Ge3Si [P-6m2], neutral Ge vacancy (next to 1 Ge and 3 Si), 32-atom cell
functional: r2SCAN
average outward displacement of the defect's nearest neighbors: -0.090 Å
maximum host-atom displacement: 0.307 Å